Simulation summary

geikielite (MgTiO<sub>3</sub>) | DD-r²SCANH | theoretical energy band gap: 6.19 eV; vs experimental value: band gap = 3.7 eV (298 K)
4H-SiC, doped with 10^18.75 cm⁻³ Al, grown at 1900 °C with anion share 1 | HSE06 defect energies in mass action | log10 p (cm^-3): 17.61 | log10 of the compensating charge density in e/cm³: 13.72 | chemical-potential supersaturation: -0.958 eV
gallium-doped GeO<sub>2</sub> with a dopant concentration of 10^15 cm⁻³, annealed at 430 °C after growth at 800 °C, an anion share of 1 and a hydrogen partial pressure of 10^−0.3 bar | HSE (33% exact exchange) defect energies in mass-action equations (remark: hydrogen from H2 or its compound with the anion, whichever gives it the lower chemical potential) | E<sub>F</sub> at 300 K: 0.780 eV | log10 of the compensating charge density in e/cm³: 14.96 | log₁₀ of the solubility C<sub>sol</sub> in cm⁻³: 18.24 | chemical-potential supersaturation: -1.36 eV
SiMe2(tBu)(N(CC(F)(F)F)CC(F)(F)F), 350 °C | B3LYP-D3(BJ) energies with OrbMol vibrations in transition-state theory | log₁₀ of the selectivity S for oxide: 6.21
NaPb3 (space group Pm-3m), (111) surface | r²SCAN+rVV10 | electron work function: 3.56 eV
RbSn<sub>2</sub>Cl<sub>5</sub> (space group I4/mcm) | r²SCAN+rVV10 | average volume per atom: 28.0 Å3/atom
AcPt2Si2 (space group C2/m), (51-1) surface | DFT (r2SCAN) | electron work function: 3.46 eV
β-Li<sub>3</sub>N (space group P6<sub>3</sub>/mmc) | DFT (r2SCAN) | theoretical energy band gap: 1.79 eV; vs experimental value: Li3N (P6/mmm): band gap = 2.2 eV (300 K)
three-coordinated vacancy in the HfO<sub>2</sub> layer of a HfO<sub>2</sub> (4 nm)/SiO<sub>2</sub> (3.85 nm) stack | hybrid DFT (HSE06) | binding energy: 0.000 eV
Fe2AsP (space group P21/c) | DFT (r2SCAN) | average volume per atom: 12.6 Å3/atom
FeB-type YNi, (110) surface plane, spin-paired calculation | DFT (r2SCAN) | surface energy σ: 1.36 J/m²
Tl<sub>2</sub>EuTe<sub>2</sub> (space group P-3m1), face: (0 0 1) | a learned potential, on slabs that it relaxed and DFT didn't | average surface energy of the equilibrium crystal shape from slabs relaxed with a machine-learned potential rather than DFT: 0.26 J/m² | surface area share of the dominant form in the equilibrium morphology (slabs relaxed by ML potential, not DFT): 44 % | flatness of the equilibrium crystal shape from slabs relaxed with a machine-learning potential rather than DFT: 2.2 | equilibrium crystal shape (ECS) elongation from MLFF-relaxed slabs without DFT relaxation: 1 | equilibrium morphology sphericity (slabs optimised by ML potential, not by DFT): 0.80 | area fraction of {001} facets in the Wulff shape (MLIP-relaxed slabs, no DFT relaxation): 44 %
CuMo<sub>6</sub>S<sub>8</sub> (space group P1), Cu self-interstitial | DFT (r2SCAN) | binding energy (BE) of one additional Cu atom: 0.17 eV | ΔV<sub>rel</sub>(Cu_i): 5.3 Å3 | ΔM<sub>tot</sub> of the cell on adding one Cu atom: 0.00 μB
SnSe, doped with 10^18.63 cm⁻³ Na, grown at 300 °C with anion share 1 | Our DFT code (r²SCAN) (remark: an upper limit) | log10 of the compensating charge density in e/cm³: 12
BaCu<sub>3</sub>Se<sub>3</sub> (space group Cmcm) | DFT (r2SCAN) | ΔH<sub>f</sub>: -0.78 eV atom⁻¹
TbNiZn (space group P-62m), (10-10) surface, no spin | DFT (r2SCAN) | surface energy σ: 1.41 J/m²
ThMgAg2Pb2 (space group Pmn21) | DFT (r2SCAN) | calculated density: 9.71 g/cm^3 | energy relative to competing phases: 120 meV per atom | E<sub>coh</sub>: 3.34 eV atom⁻¹ | D(E<sub>F</sub>): 0.21 per eV per atom
PbPtS2 (space group P4212) | DFT (r2SCAN) | ΔH<sub>f</sub>: -0.50 eV atom⁻¹
Nb4VSi3 (space group P-31m) | DFT (r2SCAN) | magnetization M: 0.00 μB per atom
CH<sub>2</sub>Br<sub>2</sub> | VASP (PBE-MBD) | crystal lattice energy: 41.0 kJ mol⁻¹ | V<sub>mol</sub>: 59.5 cm³/mol | calculated density: 2.92 g/cm^3
Tl2BiCu3Se4 (space group P-1), element: Cu, temperature: 600, vacancies: 0 | PET-MAD corrected by r²SCAN+rVV10, by classical dynamics | log₁₀ D*_Cu (600 K, perfect crystal, value or upper limit): -5.07 log₁₀ of cm²/s | log₁₀ Cu-ion conductivity (or upper bound) of the defect-free crystal at 600 K from MD with a DFT-corrected potential: -0.19 S/cm | E<sub>a</sub> for Cu diffusion (perfect lattice, DFT-corrected MLIP-MD): 0.13 eV
Tl<sub>2</sub>BeSiO<sub>4</sub> (space group R3) | hybrid DFT (HSE06) | theoretical energy band gap: 3.85 eV
AlHF<sub>2</sub> (space group P-1) | DFT (r2SCAN) | theoretical energy band gap: 5.17 eV
Ca<sub>3</sub>Sb<sub>2</sub> (space group Pnma) | r²SCAN+rVV10 | calculated density: 3.80 g/cm^3 | energy relative to competing phases: 3 meV per atom | E<sub>coh</sub>: 3.66 eV atom⁻¹